Calculated properties

compound  symmetry  method  result
Cu2HfTeSe2  C2/m, #12  r²SCAN  bulk modulus 44 GPa
YPd7Cu5  Imm2, #44  r²SCAN  plasma frequency 3.90 eV; rms Fermi velocity 5.50 ×10⁵ m/s; resistivity times mean free path 18.9 ×10⁻¹⁶ Ω m²; lowest plasma frequency 3.66 eV; highest plasma frequency 4.32 eV; resistivity times mean free path along best axis 15.5 ×10⁻¹⁶ Ω m²
MgRh4Se8  F-43m  HSE  computed band gap 0.0 eV
Th2Au3Zn  Imm2, #44  r²SCAN  reflectance (450 nm) 47 %; reflectance (550 nm) 66 %; reflectance (633 nm) 64 %; reflectance (650 nm) 63 %
Sc6PSe2S3  C2/m, #12  r²SCAN  interband ε2 (3 eV) 2.5; interband ε2 (5 eV) 7.1
Li2PbO3  C2/c  r²SCAN  shear modulus 52.6 GPa; Young's modulus 132 GPa; Poisson ratio 0.26; density 6.97 g/cm³; hydrostatic bulk modulus 86.1 GPa; universal anisotropy index 1.2
Cs2NaBrF6  I4/mmm, #139  r²SCAN  computed least direct gap 3.33 eV
Y3PdAl3Si2  P-62m, #189  r²SCAN  absorption of a small sphere in water (400 to 700 nm) 11 μm²/μm³; absorption of a small sphere in water (700 to 1350 nm) 4.3 μm²/μm³
Sc3GaS6  Cmc21, #36  r²SCAN  nearest neighbours (Ga–S) 2.25 Å; nearest neighbours (Sc–S) 2.54 Å
α-Bi5O7I  -  r2SCAN shifted to the HSE06 gap + spin-orbit coupling  onset of direct absorption at 1 per μm 3.35 eV; computed onset above band gap 0.27 eV; onset of direct absorption at 10 per μm 3.64 eV; direct absorption at 589 nm 0.00 per μm; efficiency of an ideal solar cell 0.5 μm thick by direct absorption 2.1 %
V2Se3  P-1  r²SCAN  shear modulus 40.0 GPa; Young's modulus 99.9 GPa; Poisson ratio 0.25; density 5.56 g/cm³; hydrostatic bulk modulus 65.3 GPa; universal anisotropy index 0.18
K3CeU3S8  R-3m, #166  r2SCAN+rVV10  plasma frequency 0.82 eV; rms Fermi velocity 1.60 ×10⁵ m/s; resistivity times mean free path 120 ×10⁻¹⁶ Ω m²; lowest plasma frequency 0.05 eV; highest plasma frequency 1.01 eV; resistivity times mean free path along best axis 80.4 ×10⁻¹⁶ Ω m²